Computed values

When cubic V₆PtAl (space group Pm3̄, No. 200) is calculated with optPBE-vdW, the calculated E_g is 0.00 eV.

We ran HSE06 on monoclinic magnesium metavanadate (space group C2/m, No. 12) (under biaxial strain of -1.6% in the (001) plane) (remark: doubtful: this method may have relaxed the cell to another structure than the given one) and found that its calculated E_g is 4.24 eV.

We ran RS-DDH on rhombohedral MgHgS₂ (space group R3̄m, No. 166) and found that its calculated E_g is 2.93 eV.

We ran HSE06 on tetragonal AgCu₈ (space group I4/mmm, No. 139) (under biaxial strain of +2.4% in the (001) plane) and found that its calculated E_g is 0.00 eV.

We ran evGW0@r2SCAN on YAlCO (space group P63mc) and found that its calculated E_g is 2.49 eV.

We ran HSE06 on orthorhombic Ga₅AlN₆ (space group C222, No. 21) and found that its calculated E_g is 3.40 eV.

When cubic lead metasilicate (space group Pm3̄m, No. 221) (under biaxial strain of -3% in the (001) plane) is calculated with rMS-RPBEl, the calculated E_g is 1.63 eV.

We ran r²SCAN on cubic BaSrGa (space group F4̄3m, No. 216) and found that its calculated E_g is 0.00 eV.

When NiCoS2 (space group R-3m) is calculated with SCAN, the calculated E_g is 0.00 eV.

When orthorhombic VRu₂ (space group Immm, No. 71) is calculated with r²SCAN, the calculated E_g is 0.00 eV.

We ran revTPSS on trigonal BaInGe (space group P3m1, No. 156) and found that its calculated E_g is 0.00 eV.

We ran M11 on rhombohedral SrNiF₆ (space group R3̄m, No. 166) and found that its calculated E_g is 9.74 eV.